Relaxed structures from a DFT study of these cases:
- Pt on Si's site with added H near the interface of SiO2 on Si(001)
- Pt on Si's site near the interface of SiO2 on Si(001)

They can include metastable forms and reference structures, such as a clean host or a free molecule. Learned potentials proposed many of the starting structures, and made any amorphous part.

A periodic cell (H7O86PtSi165, charge -1, net moment 2 μB), relaxed in r2SCAN:
259
Lattice="12.1738 0 0 0 12.1738 0 -0.3008 0.1299 29.8115" pbc="T T T"
O 0.977 8.325 -0.002
O 5.984 6.065 0.101
Si 9.368 11.246 0.11
O 3.822 1.386 0.206
Si 2.472 8.946 0.406
Si 2.272 0.921 0.541
O 10.431 10.09 0.477
Si 4.495 5.548 0.643
Si 11.738 7.676 0.633
Si 7.124 10.561 0.63
Si 5.299 1.919 0.7
Si 11.92 3.906 0.732
Si 7.47 6.613 0.677
Si 9.572 3.283 0.894
O 9.884 0.31 1
Si 2.333 10.979 1.681
Si 3.529 7.337 1.826
Si 6.124 0.076 1.925
Si 1.128 2.431 1.948
Si 7.213 8.585 1.935
Si 10.918 9.43 1.923
Si 8.425 4.962 2.037
Si 12.113 5.866 1.982
Si 4.832 3.732 2.073
Si 9.672 1.392 2.216
Si 4.183 11.557 3.148
Si 5.335 8.005 3.245
Si 0.525 10.412 3.165
Si 2.929 3.136 3.318
Si 1.775 6.637 3.262
Si 9.051 9.089 3.331
Si 7.817 0.685 3.433
Si 11.594 1.776 3.446
Si 6.654 4.28 3.414
Si 10.26 5.551 3.388
Si 1.134 8.545 4.547
Si 3.555 1.216 4.565
Si 6.003 6.174 4.647
Si 4.759 9.801 4.632
Si 10.89 3.672 4.691
Si 2.375 4.913 4.726
Si 8.451 10.958 4.67
Si -0.039 12.105 4.724
Si 7.216 2.477 4.79
Si 9.663 7.34 4.762
Si 1.788 0.603 6.021
Si 5.342 1.831 6.022
Si 4.211 5.524 6.045
Si 11.531 7.967 6.025
Si 2.938 9.151 5.978
Si 6.602 10.368 6.012
Si 10.27 11.55 6.049
Si 9.08 3.065 6.077
Si 0.53 4.301 6.05
Si 7.812 6.732 6.062
Si 9.679 1.222 7.401
Si 1.15 2.448 7.371
Si 4.785 3.669 7.388
Si 8.446 4.895 7.41
Si -0.063 6.131 7.396
Si 3.574 7.349 7.385
Si 7.211 8.559 7.408
Si 10.888 9.753 7.425
Si 2.365 10.962 7.387
Si 5.992 12.193 7.383
Si 7.83 0.636 8.739
Si 11.501 1.852 8.749
Si 2.961 3.071 8.745
Si 6.619 4.264 8.753
Si 10.28 5.518 8.754
Si 1.761 6.719 8.758
Si 5.398 7.936 8.769
Si 9.046 9.143 8.773
Si 0.54 10.387 8.768
Si 4.18 11.568 8.754
Si -0.066 0.049 10.127
Si 3.562 1.238 10.101
Si 7.242 2.456 10.122
Si 10.91 3.69 10.112
Si 2.382 4.888 10.121
Si 6.005 6.084 10.119
Si 9.642 7.305 10.135
Si 1.135 8.544 10.105
Si 4.786 9.759 10.124
Si 8.44 10.995 10.106
Si 1.75 0.65 11.505
Si 5.393 1.843 11.452
Si 9.073 3.107 11.475
Si 0.57 4.289 11.489
Si 4.197 5.493 11.502
Si 7.822 6.675 11.508
Si 11.488 7.907 11.459
Si 2.97 9.093 11.462
Si 6.615 10.387 11.467
Si 10.263 11.624 11.463
Si 9.689 1.3 12.832
Si 4.804 3.638 12.849
Si 0.022 6.121 12.83
Si 7.191 8.54 12.797
Si 10.831 9.754 12.763
Si 2.333 10.928 12.776
Si 5.99 12.216 12.828
Si 1.191 2.487 12.908
Si 8.451 4.869 12.929
Si 3.487 7.266 12.871
Si 5.35 7.956 14.139
Si 8.994 9.193 14.126
Si 0.479 10.333 14.098
Si 4.134 11.542 14.138
Si 7.822 0.754 14.155
Si 11.498 1.913 14.237
Si 10.38 5.54 14.174
Si 3.049 3.044 14.307
Si 6.575 4.227 14.28
Pt 1.708 6.826 14.339
Si 8.353 11.068 15.423
Si -0.116 12.146 15.446
Si 5.98 6.17 15.49
H 0.485 6.849 15.462
Si 9.75 7.423 15.463
Si 4.753 9.753 15.54
Si 3.586 1.11 15.619
Si 10.945 3.748 15.638
Si 2.511 4.949 15.585
Si 7.159 2.399 15.75
Si 0.971 8.642 15.67
Si 7.952 6.596 16.642
Si 10.226 11.481 16.747
Si 1.782 0.116 16.818
Si 6.421 10.912 16.764
Si 8.912 3.567 16.88
Si 0.718 4.353 16.943
Si 2.823 9.379 16.858
Si 5.536 1.044 16.989
Si 4.322 5.561 17.028
Si 11.194 8.57 16.992
O 8.305 5.073 17.139
O 10.581 10.021 17.415
O 2.389 10.871 17.383
O 0.381 5.79 17.644
H 9.962 0.277 17.845
H 4.866 4.38 17.773
O 7.834 7.617 17.916
O 1.244 0.797 18.201
O 1.051 3.39 18.235
O 3.074 8.434 18.192
O 6.879 10.157 18.169
O 9.248 3.114 18.427
O 11.313 7.874 18.469
Si 4.149 7.297 18.655
Si 7.025 8.676 18.814
Si 11.693 6.364 18.87
O 10.348 5.498 19.038
O 5.535 8.08 19.003
Si 1.586 2.114 19.055
Si 4.617 1.349 19.194
O 3.199 2.18 19.256
Si 9.667 4.153 19.603
O 4.357 12.026 19.818
O 3.709 6.714 20.141
O 5.627 2.146 20.191
O 0.419 6.332 20.197
O 7.84 8.821 20.205
O 0.794 1.984 20.469
O 10.76 3.422 20.511
O 8.387 4.609 20.454
H 2.147 11.013 20.566
O 6.062 5.716 20.808
Si 3.472 11.394 21.043
O 10.594 0.877 21.147
O 8.004 1.485 21.084
H 2.403 7.963 21.102
O 8.713 11.155 21.123
Si 11.541 2.204 21.19
Si 4.695 6.357 21.392
Si 6.548 2.034 21.512
Si 7.258 4.918 21.537
Si 8.124 9.703 21.526
Si 9.11 0.448 21.647
Si 0.545 6.932 21.681
O 4.208 10.102 21.685
O 1.74 8.012 21.799
O 6.712 3.516 22.145
O 11.331 7.648 22.077
O 3.34 0.349 22.205
O 5.062 7.698 22.209
O 3.995 5.245 22.335
O 6.727 9.82 22.322
O 9.204 9.045 22.515
O 5.859 1.067 22.63
Si 5.238 9.259 22.586
O 11.775 2.65 22.731
O 0.772 5.659 22.657
O 7.772 5.839 22.771
Si 4.334 1.131 23.202
O 3.898 2.681 23.174
O 9.974 4.582 23.21
Si 10.391 8.242 23.229
O 9.022 0.529 23.266
Si 3.874 4.228 23.586
Si 10.997 3.511 23.858
Si 8.952 5.655 23.862
O 9.728 7.048 24.112
Si 1.073 5.293 24.191
O 11.284 9.155 24.235
O 4.985 9.431 24.189
O 2.455 4.489 24.304
O 11.294 0.238 24.464
Si 9.841 0.932 24.588
O 4.246 0.447 24.677
O 5.042 4.506 24.683
O 10.085 2.521 24.751
O -0.095 4.313 24.755
O 1.138 6.658 25.039
O 1.694 11.992 24.962
O 4.806 7.049 25.127
O 8.385 5.111 25.267
Si 5.436 8.504 25.444
O 7.063 8.488 25.6
Si 0.219 12.16 25.607
Si 11.179 9.38 25.843
Si 3.087 12.274 25.754
O 9.058 0.439 25.89
Si 4.944 5.618 25.857
O 9.586 9.427 26.107
O -0.245 10.755 26.307
Si 1.119 7.374 26.484
O 2.262 8.52 26.5
O 0.316 1.322 26.563
O 11.866 8.137 26.643
Si 8.068 9.26 26.621
O 2.912 1.394 26.724
Si 7.747 5.073 26.743
O 3.312 11.003 26.724
O 3.672 5.259 26.767
O 6.278 5.742 26.751
O 7.448 10.747 26.813
O 4.821 8.972 26.873
O 7.457 3.549 27.182
Si 8.275 12.089 27.18
Si 3.327 9.477 27.252
Si 1.562 1.927 27.455
O 1.754 3.548 27.612
O 1.384 6.208 27.6
O 7.27 1.032 27.755
Si 2.478 5.007 27.816
O 8.732 5.873 27.757
O 8.163 8.465 28.023
Si 7.288 2.513 28.403
O 9.324 11.719 28.353
Si 8.74 7.148 28.794
O 3.026 9.38 28.841
O 1.279 1.206 28.88
H -0.157 4.274 29.132
O 5.896 2.61 29.241
H 6.039 10.476 29.196
O 8.568 2.794 29.343
O 3.166 5.15 29.277
O 10.272 7.423 29.317

A periodic cell (H7O86PtSi165, charge -3), relaxed in r2SCAN:
259
Lattice="12.1738 0 0 0 12.1738 0 -0.3008 0.1299 29.8115" pbc="T T T"
O 5.979 6.068 0.093
Si 9.36 11.246 0.117
O 3.819 1.389 0.196
Si 2.462 8.947 0.413
O 10.427 10.093 0.478
Si 2.27 0.921 0.55
Si 4.493 5.553 0.649
Si 11.732 7.677 0.638
Si 7.119 10.564 0.641
Si 5.293 1.919 0.706
Si 11.915 3.905 0.738
Si 7.463 6.614 0.686
Si 9.567 3.285 0.895
O 9.877 0.321 0.986
Si 2.327 10.98 1.686
Si 3.525 7.34 1.831
Si 6.119 0.079 1.935
Si 7.211 8.586 1.943
Si 10.916 9.43 1.929
Si 1.129 2.432 1.953
Si 8.424 4.965 2.042
Si 12.116 5.867 1.982
Si 4.832 3.735 2.077
Si 9.671 1.395 2.217
Si 0.521 10.41 3.169
Si 4.178 11.555 3.157
Si 2.929 3.136 3.324
Si 1.771 6.64 3.267
Si 5.333 8.004 3.252
Si 9.052 9.089 3.339
Si 7.819 0.685 3.438
Si 11.592 1.773 3.448
Si 6.657 4.285 3.419
Si 10.263 5.549 3.391
Si 3.556 1.217 4.574
Si 1.136 8.547 4.555
Si 4.761 9.8 4.643
Si 10.897 3.67 4.693
Si 2.379 4.915 4.733
Si 6.006 6.177 4.657
Si 8.451 10.958 4.68
Si -0.035 12.105 4.731
Si 7.224 2.481 4.792
Si 9.669 7.338 4.768
Si 1.791 0.603 6.034
Si 5.347 1.835 6.025
Si 11.538 7.965 6.037
Si 2.939 9.149 5.993
Si 6.604 10.364 6.026
Si 9.088 3.066 6.081
Si 0.536 4.301 6.06
Si 4.214 5.525 6.057
Si 7.819 6.731 6.073
Si 10.275 11.55 6.059
Si 9.688 1.226 7.413
Si 1.155 2.449 7.384
Si 4.789 3.669 7.399
Si 8.46 4.895 7.419
Si -0.051 6.127 7.409
Si 3.576 7.349 7.398
Si 7.218 8.556 7.422
Si 10.893 9.75 7.436
Si 2.37 10.961 7.399
Si 5.995 12.199 7.387
Si 7.836 0.632 8.745
Si 11.507 1.86 8.768
Si 2.962 3.078 8.763
Si 6.632 4.261 8.757
Si 10.291 5.516 8.768
Si 1.768 6.717 8.777
Si 5.403 7.93 8.778
Si 9.056 9.133 8.791
Si 0.546 10.38 8.781
Si 4.191 11.576 8.759
Si -0.06 0.048 10.135
Si 3.564 1.237 10.112
Si 7.248 2.451 10.131
Si 10.931 3.7 10.141
Si 6.012 6.074 10.124
Si 1.135 8.54 10.128
Si 4.787 9.76 10.123
Si 8.447 10.991 10.115
Si 2.379 4.887 10.152
Si 9.669 7.303 10.158
Si 1.754 0.645 11.52
Si 5.397 1.842 11.462
Si 9.077 3.108 11.482
Si 0.565 4.329 11.546
Si 4.206 5.499 11.515
Si 7.83 6.669 11.504
Si 11.507 7.88 11.505
Si 2.983 9.081 11.471
Si 6.622 10.376 11.469
Si 10.27 11.619 11.475
Si 9.698 1.301 12.84
Si 7.214 8.533 12.8
Si 10.86 9.76 12.775
Si 2.328 10.914 12.784
Si 5.993 12.204 12.83
Si 1.196 2.487 12.918
Si 4.796 3.63 12.862
Si 8.463 4.875 12.935
Si 3.5 7.273 12.873
Si 0.127 6.17 12.95
Si 5.366 7.941 14.115
Si 9.017 9.19 14.12
Si 0.486 10.337 14.139
Si 4.146 11.493 14.134
Si 7.827 0.743 14.155
Si 10.405 5.559 14.171
Si 11.501 1.921 14.253
Si 3.06 2.977 14.329
Si 6.579 4.221 14.276
Pt 1.857 6.751 14.435
Si 8.346 11.052 15.421
Si 5.96 6.152 15.489
H 3.017 7.22 15.464
Si 9.747 7.417 15.469
Si 4.717 9.704 15.547
Si -0.121 12.153 15.451
Si 3.591 1.052 15.605
Si 10.957 3.767 15.633
Si 2.548 4.843 15.619
Si 0.952 8.581 15.611
Si 7.162 2.39 15.745
Si 7.939 6.583 16.626
Si 6.398 10.879 16.743
Si 10.221 11.464 16.746
Si 1.78 0.098 16.827
Si 2.73 9.376 16.846
Si 8.922 3.565 16.864
Si 0.736 4.324 16.949
Si 5.535 1.021 16.972
Si 11.212 8.566 16.957
O 8.311 5.066 17.145
Si 4.343 5.481 17.06
O 10.574 10.007 17.419
O 2.404 10.881 17.441
O 0.403 5.778 17.631
H 9.942 0.253 17.849
H 5.016 4.417 17.881
O 7.808 7.585 17.924
O 1.238 0.813 18.198
O 3.036 8.413 18.178
O 6.868 10.139 18.162
O 0.993 3.412 18.319
O 9.255 3.11 18.422
O 11.329 7.868 18.449
Si 4.118 7.28 18.619
Si 11.713 6.361 18.837
Si 6.995 8.656 18.796
O 10.37 5.493 19.046
O 5.503 8.072 19.001
Si 1.572 2.117 19.065
Si 4.609 1.35 19.168
O 3.189 2.178 19.27
Si 9.677 4.151 19.588
O 4.363 12.033 19.829
O 3.693 6.71 20.132
O 5.618 2.146 20.181
O 0.424 6.335 20.186
O 7.806 8.808 20.201
O 0.793 1.949 20.493
O 10.745 3.405 20.523
O 8.397 4.611 20.451
H 2.14 11.013 20.561
O 6.063 5.72 20.801
Si 3.467 11.396 21.032
O 7.994 1.476 21.086
H 2.396 7.958 21.089
O 8.699 11.144 21.129
O 10.585 0.861 21.161
Si 11.535 2.189 21.189
Si 4.687 6.359 21.367
Si 6.537 2.034 21.495
Si 7.259 4.917 21.519
Si 8.104 9.689 21.511
Si 9.098 0.438 21.646
Si 0.543 6.93 21.662
O 4.196 10.103 21.686
O 1.744 8.002 21.799
O 6.709 3.516 22.132
O 11.333 7.651 22.072
O 3.327 0.34 22.21
O 5.053 7.693 22.205
O 3.998 5.243 22.323
O 6.717 9.815 22.328
O 9.188 9.028 22.503
O 5.849 1.074 22.625
O 0.758 5.659 22.649
Si 5.226 9.253 22.577
O 11.767 2.637 22.736
O 7.767 5.832 22.767
Si 4.324 1.129 23.192
O 3.885 2.68 23.174
O 9.967 4.575 23.213
Si 10.381 8.237 23.215
O 9.01 0.522 23.27
Si 3.87 4.231 23.571
Si 10.992 3.504 23.855
Si 8.944 5.651 23.857
O 9.725 7.042 24.105
Si 1.066 5.294 24.178
O 11.266 9.157 24.226
O 4.971 9.425 24.184
O 2.452 4.497 24.292
O 11.287 0.236 24.464
Si 9.833 0.929 24.587
O 4.24 0.448 24.673
O -0.097 4.31 24.75
O 5.035 4.504 24.676
O 10.08 2.517 24.755
O 1.131 6.657 25.032
O 1.687 11.989 24.96
O 4.794 7.047 25.124
O 8.379 5.112 25.266
Si 5.423 8.503 25.437
O 7.051 8.488 25.597
Si 0.212 12.158 25.607
Si 3.082 12.272 25.749
Si 11.166 9.377 25.835
O 9.057 0.433 25.892
Si 4.935 5.614 25.851
O 9.576 9.424 26.104
O -0.253 10.749 26.301
Si 1.112 7.371 26.478
O 2.253 8.519 26.494
O 0.312 1.317 26.565
O 11.857 8.133 26.631
Si 8.057 9.258 26.62
O 2.906 1.391 26.72
Si 7.74 5.074 26.743
O 6.269 5.743 26.742
O 3.304 11 26.717
O 3.664 5.253 26.76
O 7.44 10.747 26.805
O 4.81 8.969 26.867
O 7.445 3.551 27.178
Si 8.269 12.086 27.182
Si 3.316 9.475 27.253
Si 1.559 1.922 27.461
O 1.752 3.545 27.61
O 1.378 6.204 27.59
O 7.266 1.035 27.745
Si 2.474 5.004 27.817
O 8.722 5.877 27.754
O 8.152 8.461 28.018
Si 7.281 2.514 28.404
O 9.314 11.71 28.353
Si 8.732 7.149 28.802
O 3.014 9.378 28.837
O 1.278 1.199 28.88
H -0.165 4.268 29.136
O 5.886 2.605 29.233
H 6.042 10.482 29.2
O 8.561 2.799 29.336
O 3.166 5.155 29.271
O 10.267 7.427 29.31
O 0.668 8.455 29.797

A periodic cell (H7O86PtSi165, charge -3), relaxed in r2SCAN:
259
Lattice="12.1738 0 0 0 12.1738 0 -0.3008 0.1299 29.8115" pbc="T T T"
O 5.973 6.072 0.091
Si 9.354 11.258 0.122
O 3.811 1.402 0.192
Si 2.456 8.957 0.413
Si 2.263 0.935 0.549
O 10.42 10.102 0.475
Si 11.728 7.687 0.637
Si 7.112 10.574 0.64
Si 5.286 1.932 0.702
Si 11.907 3.917 0.738
Si 4.488 5.56 0.652
Si 7.456 6.617 0.687
Si 9.559 3.294 0.894
O 9.874 0.326 1
Si 2.32 10.993 1.684
Si 3.516 7.35 1.829
Si 6.112 0.092 1.931
Si 7.201 8.593 1.937
Si 10.909 9.441 1.927
Si 1.123 2.446 1.952
Si 8.416 4.969 2.046
Si 12.106 5.878 1.985
Si 4.825 3.744 2.079
Si 9.664 1.41 2.221
Si 5.323 8.016 3.247
Si 0.512 10.427 3.168
Si 4.169 11.573 3.151
Si 2.92 3.15 3.322
Si 1.762 6.654 3.266
Si 9.039 9.097 3.33
Si 7.809 0.701 3.436
Si 11.586 1.793 3.45
Si 6.645 4.293 3.425
Si 10.253 5.561 3.393
Si 3.545 1.232 4.571
Si 1.123 8.562 4.55
Si 4.745 9.816 4.632
Si 10.886 3.685 4.696
Si 2.368 4.929 4.732
Si 5.991 6.19 4.652
Si 8.439 10.965 4.663
Si -0.045 12.123 4.73
Si 7.209 2.489 4.801
Si 9.655 7.352 4.766
Si 1.782 0.624 6.032
Si 5.332 1.848 6.035
Si 11.524 7.982 6.032
Si 2.927 9.168 5.987
Si 6.588 10.382 6.009
Si 10.258 11.56 6.045
Si 9.075 3.079 6.085
Si 0.526 4.318 6.061
Si 4.201 5.543 6.056
Si 7.801 6.745 6.068
Si 9.676 1.228 7.4
Si 1.15 2.469 7.383
Si 4.777 3.69 7.399
Si 8.438 4.91 7.418
Si -0.065 6.147 7.405
Si 3.56 7.368 7.395
Si 7.192 8.576 7.407
Si 10.884 9.771 7.43
Si 2.361 10.981 7.394
Si 5.982 12.204 7.39
Si 7.823 0.65 8.739
Si 11.492 1.864 8.742
Si 2.955 3.104 8.765
Si 6.609 4.284 8.763
Si 10.273 5.534 8.755
Si 1.753 6.738 8.773
Si 5.386 7.951 8.779
Si 9.028 9.162 8.763
Si 0.538 10.409 8.776
Si 4.174 11.581 8.768
Si -0.061 0.077 10.134
Si 3.561 1.262 10.11
Si 7.237 2.468 10.125
Si 10.914 3.703 10.106
Si 5.974 6.097 10.137
Si 9.621 7.33 10.119
Si 1.131 8.569 10.118
Si 4.77 9.768 10.144
Si 8.44 11.011 10.109
Si 2.375 4.916 10.155
Si 11.453 7.938 11.433
Si 1.753 0.693 11.521
Si 5.392 1.863 11.466
Si 9.07 3.123 11.466
Si 0.546 4.337 11.508
Si 7.81 6.69 11.495
Si 2.966 9.09 11.498
Si 6.616 10.397 11.47
Si 10.267 11.644 11.468
Si 4.172 5.54 11.56
Si 9.7 1.325 12.834
Si -0.004 6.19 12.803
Si 7.197 8.547 12.798
Si 10.855 9.786 12.769
Si 2.334 10.956 12.772
Si 6.001 12.228 12.835
Si 1.206 2.54 12.928
Si 4.784 3.649 12.868
Si 8.426 4.879 12.913
Si 3.421 7.287 12.969
Si 10.359 5.553 14.112
Si 5.356 7.952 14.134
Si 9.012 9.202 14.113
Si 0.511 10.342 14.122
Si 4.157 11.513 14.137
Si 7.841 0.76 14.161
Si 11.512 1.942 14.238
Si 6.571 4.233 14.272
Si 3.073 3.016 14.359
Pt 1.673 6.577 14.374
H 0.434 6.107 15.295
Si 9.774 7.422 15.434
Si 8.382 11.07 15.426
Si -0.082 12.179 15.435
Si 6.001 6.173 15.494
Si 1.072 8.533 15.515
Si 4.781 9.736 15.55
Si 3.613 1.068 15.618
Si 10.994 3.802 15.607
Si 7.188 2.417 15.749
Si 2.644 4.879 15.701
Si 7.983 6.606 16.623
Si 10.286 11.451 16.724
Si 1.809 0.077 16.829
Si 2.81 9.336 16.803
Si 6.446 10.914 16.762
Si 8.967 3.593 16.855
Si 11.319 8.525 16.88
Si 5.564 1.045 16.981
Si 0.796 4.304 16.962
O 8.354 5.092 17.148
Si 4.446 5.49 17.113
O 10.703 9.98 17.32
O 2.39 10.82 17.38
O 0.481 5.726 17.709
H 10.011 0.184 17.875
H 5.155 4.448 17.932
O 7.831 7.611 17.917
O 3.083 8.388 18.147
O 1.294 0.724 18.246
O 6.908 10.165 18.178
O 0.97 3.31 18.279
O 9.307 3.134 18.411
O 11.4 7.856 18.387
Si 4.175 7.287 18.638
Si 7.033 8.678 18.807
Si 11.758 6.367 18.854
O 5.538 8.109 19.034
Si 1.585 2.065 19.072
O 10.4 5.523 19.073
Si 4.625 1.358 19.175
O 3.2 2.179 19.273
Si 9.71 4.168 19.591
O 4.381 12.036 19.827
O 3.721 6.733 20.147
O 5.622 2.159 20.197
O 0.45 6.387 20.212
O 7.853 8.816 20.208
O 8.417 4.612 20.445
O 0.808 1.933 20.505
O 10.774 3.418 20.529
H 2.159 11.018 20.56
O 6.083 5.727 20.808
Si 3.485 11.402 21.033
O 7.999 1.476 21.084
H 2.425 7.979 21.139
O 8.725 11.15 21.139
O 10.593 0.874 21.169
Si 11.552 2.195 21.197
Si 4.712 6.368 21.381
Si 6.549 2.044 21.505
Si 7.285 4.924 21.519
Si 8.127 9.698 21.523
Si 9.108 0.449 21.652
Si 0.563 6.96 21.694
O 4.21 10.105 21.688
O 1.778 8.013 21.854
O 6.735 3.525 22.138
O 11.354 7.689 22.093
O 3.345 0.348 22.208
O 5.079 7.699 22.222
O 4.014 5.251 22.329
O 6.731 9.829 22.323
O 9.195 9.04 22.531
O 5.863 1.088 22.639
Si 5.243 9.263 22.582
O 11.783 2.642 22.745
O 0.754 5.673 22.667
O 7.795 5.844 22.761
Si 4.334 1.14 23.198
O 3.891 2.689 23.18
O 9.984 4.579 23.223
Si 10.394 8.254 23.239
O 9.012 0.539 23.274
Si 3.879 4.241 23.578
Si 11.007 3.507 23.865
Si 8.962 5.659 23.863
O 9.747 7.046 24.118
Si 1.071 5.303 24.193
O 4.987 9.44 24.188
O 2.461 4.512 24.297
O 11.274 9.174 24.251
O 11.285 0.234 24.471
Si 9.835 0.936 24.594
O 4.241 0.457 24.678
O 5.042 4.514 24.685
O 10.092 2.523 24.764
O -0.085 4.31 24.764
O 1.129 6.665 25.047
O 1.687 11.996 24.965
O 4.798 7.059 25.128
O 8.381 5.122 25.265
Si 5.43 8.514 25.443
O 7.058 8.496 25.603
Si 0.213 12.167 25.615
Si 3.083 12.282 25.754
O 9.052 0.443 25.896
Si 4.938 5.627 25.857
Si 11.171 9.392 25.86
O 9.579 9.435 26.125
O -0.25 10.765 26.323
Si 1.115 7.383 26.491
O 2.258 8.53 26.497
O 0.312 1.333 26.561
Si 8.058 9.267 26.632
O 2.905 1.402 26.722
Si 7.742 5.084 26.743
O 6.273 5.757 26.746
O 11.862 8.147 26.651
O 3.308 11.011 26.721
O 3.666 5.267 26.765
O 7.438 10.755 26.812
O 4.814 8.981 26.871
O 7.444 3.561 27.177
Si 8.263 12.098 27.187
Si 3.32 9.486 27.257
Si 1.557 1.936 27.461
O 1.752 3.557 27.607
O 1.382 6.217 27.603
O 7.254 1.046 27.742
Si 2.476 5.014 27.822
O 8.725 5.886 27.753
O 8.144 8.469 28.029
Si 7.272 2.524 28.402
O 9.307 11.731 28.359
Si 8.729 7.154 28.807
O 3.014 9.389 28.84
O 1.271 1.212 28.878
H -0.171 4.283 29.136
O 5.876 2.619 29.228
H 6.039 10.498 29.196
O 8.551 2.803 29.337
O 3.164 5.156 29.276
O 10.264 7.436 29.31
O 0.663 8.465 29.794
